reduced-density amorphous InGaZnO$_{4}$ (ρ = 5.53 g cm⁻³), O atom (bonded to 1 In, 1 Ga and 2 Zn; 3.12 Å from the defect) at interstitial H (charge +1; as a hydroxyl; nearest metals Zn at 2.4 Å, In at 2.6 Å, In at 2.7 Å, Ga at 2.9 Å and In at 3.4 Å) by LAK on r²SCAN geometries (remark: such values missed their lab check; a learned potential made the glass; includes a lasting rearrangement of the glass) -> C_Q (e²qQ/h) of ¹⁷O 3.75 MHz